Calculated properties

1. Ag5Sn2 (C2/m): DFT-r2SCAN volume per atom 20 Å³ per atom
2. Ba4In6O13 (#45): HSEsol net spin moment 0.0 μ_B/atom
3. HP3-silicon(IV) sulfide: derived from HSE06, and from the study of self-trapping (r2SCAN, with the carrier's self-interaction removed), with any spin-orbit correction calculated conduction band minimum relative to the small hole polaron level, with any spin-orbit correction to Eg 3.71 eV
4. Ti3GaC (Cmcm), interstitial H: DFT-r2SCAN binding energy of a single interstitial H atom 0.73 eV, relaxation volume of one H interstitial 0.8 Å³, ΔM_tot of the cell on adding one H atom 0.00 μB
5. Sc7HfMo12O48 (#1): DFT-r2SCAN formation energy per atom -2.7 eV atom⁻¹
6. chalcopyrite MgSiAs2 (I-42d): derived from HSE06, and from the study of doping limits (r2SCAN, against HSE06's band edges) separation of the n-type and p-type Fermi-level pinning energies 1.69 eV
7. La8LuSc7O24 (#2): DFT-HSE06 calculated band gap 5.9 eV
8. Zr2GeSiTe2 (P-4m2): r2SCAN+rVV10 density ρ 6.60 g/cc, cohesive energy Ec 5.22 eV atom⁻¹, D(EF) 0.195 per eV per atom
9. Li2Ag6Al (#136), (001) face: DFT-r2SCAN surface formation energy 1.0 J/m²
10. Sr11Cu12MgSc12Se36 (Imm2): DFT-r2SCAN net spin moment 0.0 μ_B/atom
11. Sc3RuSi3 (#62): DFT-r2SCAN bulk modulus B0 127 GPa
12. La3Ni (Pnma), (031) surface: DFT-r2SCAN work function 3.0 eV
13. Au7CdAl2 (#139), (110) face: DFT-r2SCAN work function 4.6 eV
14. BaGa2O4 (barium gallate) (#173): DFT-r2SCAN net spin moment 0.0 μ_B/atom
15. BeCdSi2P4 (#82): DFT-HSE06 hole Fermi surface complexity factor (HSE06) 1.5, smallest principal hole effective mass (HSE06) 0.52 m₀, largest eigenvalue of the HSE06 hole effective mass tensor 0.52 m₀, minimum vertical separation between the two highest valence bands near the VBM (HSE06) 0.05 eV, assured Nv*K* for holes (HSE06) 1.5, assured hole density-of-states effective mass (HSE06) 0.68 m₀
16. V2Cu (#71): DFT-r2SCAN volume per atom 13 Å³ per atom